Simulation summary

Within rigid-ion Morse (force field), MgO [Fm-3m] (+2% biaxial strain in the (111) plane, other dimensions held) is found to have a strain energy per atom of 9.156 meV per atom and a mean in-plane stress σ_∥ (positive = tensile) of 7.339 GPa.
Within LDA, 3C-silicon carbide (-3.6% (001) biaxial strain, out-of-plane dimension fixed) is found to have a strain energy per atom of 47.84 meV per atom and a mean in-plane stress σ_∥ (positive = tensile) of -22.63 GPa.
Within SevenNet-0 (machine-learned potential), zinc-blende boron nitride (under uniaxial strain of -2% in the [110] direction) is found to have a strain energy per atom of 4.705 meV per atom and a uniaxial stress (+ tensile, − compressive) of -12.85 GPa.
InP (indium phosphide) (under biaxial strain of -0.75% in the (111) plane) was studied in Vashishta (force field), where its strain energy per atom equals 1.190 meV per atom and its mean in-plane stress σ_∥ (positive = tensile) equals -1.016 GPa.
Within PET-OMat-S (machine-learned potential), zinc-blende boron phosphide (+3% (001) biaxial strain, out-of-plane dimension fixed) is found to have a strain energy per atom of 23.55 meV per atom and a mean in-plane stress σ_∥ (positive = tensile) of 10.14 GPa.
Within GGA-PBE, GaN (gallium nitride) (under biaxial strain of +1.5% in the (0001) plane) is found to have a strain energy per atom of 6.223 meV per atom and a mean in-plane stress σ_∥ (positive = tensile) of 5.713 GPa.
Within GGA-PBE, AlBP2 [P3m1, trigonal] (under uniaxial strain of +1.5% in the [1-100] direction) is found to have a strain energy per atom of 1.934 meV per atom and a uniaxial stress (+ tensile, − compressive) of 2.567 GPa.
Within PET-OMat-S (machine-learned potential), Ge2SiC [P-4m2, tetragonal] (+3% (001) biaxial strain, out-of-plane dimension fixed) is found to have a strain energy per atom of 20.24 meV per atom and a mean in-plane stress σ_∥ (positive = tensile) of 6.149 GPa.
Within GFN1-xTB (tight binding), zinc-blende SiGe [F-43m, cubic] (under biaxial strain of -1.6% in the (001) plane) is found to have a strain energy per atom of 4.484 meV per atom and a mean in-plane stress σ_∥ (positive = tensile) of -1.959 GPa.
cubic BAs [F-43m] (+2.4% uniaxial strain along [001], other dimensions held) was studied in r²SCAN, where its strain energy per atom equals 6.692 meV per atom and its uniaxial stress (+ tensile, − compressive) equals 6.799 GPa.
magnesium zinc oxide (MgZn2O3) [I-4m2, tetragonal] (under biaxial strain of -1% in the (100) plane) was studied in GGA-PBEsol, where its strain energy per atom equals 1.712 meV per atom and its mean in-plane stress σ_∥ (positive = tensile) equals -2.129 GPa.
fluorite-type AuGa2 (under uniaxial strain of -1.2% in the [001] direction) was studied in CHGNet 0.3.0 (machine-learned potential), where its strain energy per atom equals 0.070 meV per atom and its uniaxial stress (+ tensile, − compressive) equals -0.084 GPa.
ZnSe (zinc selenide) (-2.4% (001) biaxial strain, out-of-plane dimension fixed) was studied in GGA-PBEsol, where its strain energy per atom equals 13.91 meV per atom and its mean in-plane stress σ_∥ (positive = tensile) equals -3.889 GPa.
Within PET-OMat-S (machine-learned potential), hcp Y [P63/mmc] (+1.5% biaxial strain in the (0001) plane) is found to have a strain energy per atom of 2.938 meV per atom and a mean in-plane stress σ_∥ (positive = tensile) of 0.973 GPa.
hexagonal vanadium diboride ([0001]–[11-20] shear strain: +4.5%) was studied in MACE-MPA-0 (machine-learned potential), where its strain energy per atom equals 12.74 meV per atom and its shearing stress equals 11.62 GPa.
lithium palladium oxide (Li2PdO2) [Immm, orthorhombic] (under uniaxial strain of -2.25% in the [010] direction) was studied in LAK, where its strain energy per atom equals 2.228 meV per atom and its uniaxial stress (+ tensile, − compressive) equals -2.616 GPa.